First-principles data

Crystal & Symmetry & Theory & Result \\
\hline
Na2AlScSe4 & P2/m & DFT (PBEsol) & directional harmonic mean hole mass ⟨1/m_h*⟩⁻¹ 0.350 m_0 \\
ordered Zn₀.₅Hg₀.₅GeP₁.₅As₀.₅ & P1 & HSE06 hybrid DFT & directional harmonic mean hole mass ⟨1/m_h*⟩⁻¹ 0.205 m_0; energy of mixing ΔE_mix (reference states: Hg₂Ge₂P₃As and Zn₂Ge₂P₃As, both in space group C2) 4.798 meV per atom \\